{"compound": "Rb7Mn8F23", "space_group": "Amm2", "method": "r2SCAN+U", "shear elastic modulus [GPa]": 29.2}
{"compound": "Li4PtO4", "space_group": "C2/m", "method": "r²SCAN", "total magnetic moment per atom [Bohr magnetons per atom]": 0.00}
{"compound": "LiAsF6", "space_group": "Fm-3m", "method": "PBE", "total magnetic moment per atom [Bohr magnetons per atom]": 0.00}
{"compound": "CuCrF6", "space_group": "P-1", "method": "HSE06", "calculated min. direct gap [eV]": 3.08, "theoretical density [g/cm^3]": 3.71}